Computed values

- amorphous In-Ga-Zn oxide (In:Ga:Zn = 1:3:6), Zn atom (neighbours O at 1.91, 1.96 and 2.01 Å; H at 1.71 Å; nearest metal Zn at 2.89 Å; 1.71 Å from the defect) at interstitial H (charge -1; as H on metal; nearest metals Zn at 1.7 Å, In at 1.8 Å, In at 2.7 Å, Zn at 3.3 Å and In at 3.4 Å): DFT (r2SCAN) (remark: such values missed their lab check; a learned potential made the glass; usually not the lowest form at this charge; the sign means little, as η is near 1) zinc-67 quadrupolar coupling C_Q 19.6 MHz, EFG asymmetry parameter η 0.96
- amorphous InGaZnO4 cooled from the melt at 3 K/ps, Zn atom (bonded to 4 O; 3.95 Å from the defect) at an O vacancy holding one H (charge +1; as H on metal; the missing O was bonded to 2 In, 1 Ga and 1 Zn; nearest metals Ga at 1.6 Å, Zn at 2.0 Å, In at 2.2 Å, In at 2.6 Å and Zn at 3.3 Å): LAK on r2SCAN geometries (remark: such values missed their lab check; a learned potential made the glass) zinc-67 quadrupolar coupling C_Q -18.3 MHz
- non-crystalline In–Ga–Zn oxide with [In]:[Ga]:[Zn] = 1:3:2, Zn atom (bonded to 4 O; 2.67 Å from the defect) at interstitial H (charge +1; as a hydroxyl; nearest metals Zn at 2.4 Å, In at 2.4 Å, Zn at 2.5 Å, Zn at 2.7 Å and Zn at 2.7 Å): LAK on r2SCAN geometries (remark: such values missed their lab check; a learned potential made the glass) zinc-67 quadrupolar coupling C_Q -20.6 MHz
- amorphous In-Zn oxide (In:Zn = 1:3), Zn atom (bonded to 4 O; 3.86 Å from the defect) at an O vacancy (charge 0; the missing O was bonded to 2 In and 1 Zn; nearest metals Zn at 1.6 Å, In at 1.9 Å, In at 2.3 Å, Zn at 2.7 Å and Zn at 3.1 Å): DFT (r2SCAN) (remark: such values missed their lab check; a learned potential made the glass; it may ionize in a larger cell) zinc-67 quadrupolar coupling C_Q -20.4 MHz, EFG asymmetry parameter η 0.65
- non-crystalline In–Ga–Zn oxide with [In]:[Ga]:[Zn] = 1:1:2, Zn atom (bonded to 3 O at 1.92 to 2.08 Å), pristine, quenched model 2: LAK on r2SCAN geometries (remark: such values missed their lab check; a learned potential made the glass) zinc-67 quadrupolar coupling C_Q 31.7 MHz
- amorphous ternary oxide containing indium and zinc in a mole ratio of 1 to 1, Zn atom (bonded to 4 O at 1.95 to 2.05 Å), pristine, quenched model 2: LAK on r2SCAN geometries (remark: such values missed their lab check; a learned potential made the glass) zinc-67 quadrupolar coupling C_Q 27.2 MHz
- non-crystalline In–Ga–Zn oxide with [In]:[Ga]:[Zn] = 2:1:2, Zn atom (bonded to 4 O; to 5 O without the defect; 2.44 Å from the defect) at an O vacancy (charge +2; the missing O was bonded to 2 In, 1 Ga and 1 Zn; nearest metals Ga at 2.1 Å, Zn at 2.4 Å, In at 2.4 Å, In at 2.6 Å and Ga at 3.2 Å): DFT (r2SCAN) (remark: such values missed their lab check; a learned potential made the glass) zinc-67 quadrupolar coupling C_Q 18.0 MHz, EFG asymmetry parameter η 0.27
- non-crystalline In–Ga–Zn oxide with [In]:[Ga]:[Zn] = 4:1:1, Zn atom (bonded to 4 O; 2.44 Å from the defect) at an O vacancy (charge +2; the missing O was bonded to 1 In, 1 Ga and 2 Zn; nearest metals In at 2.3 Å, Zn at 2.4 Å, Zn at 2.5 Å, Ga at 3.1 Å and Zn at 3.2 Å): DFT (r2SCAN) (remark: such values missed their lab check; a learned potential made the glass; includes a lasting rearrangement of the glass) zinc-67 quadrupolar coupling C_Q -29.8 MHz, EFG asymmetry parameter η 0.79